Computed values

Q: What does rev-vdW-DF2 give for the reaction AlClI3* → AlClI2* + I* on Al/Ni-terminated NiAl(110) (remark: the saddle has no imaginary mode on a rigid slab)?
A: The Al-I bond length in the transition state (breaking bond) is 3.29 Å, the net charge on the adsorbate at the saddle point (Bader partitioning) is -0.47 e and the change in forward activation energy on including zero-point energy is 0.00 eV.

Q: What does rev-vdW-DF2 give for dissociation of adsorbed AlH3I into AlH3* and I* on Al-terminated Al3Ti(110)?
A: The Al-I bond length in the transition state (breaking bond) is 3.38 Å, the magnitude of the imaginary vibrational wavenumber at the saddle point, slab kept rigid is 28 cm-1, the net charge on the adsorbate at the saddle point (Bader partitioning) is -1.80 e and the change in forward activation energy on including zero-point energy is -0.03 eV.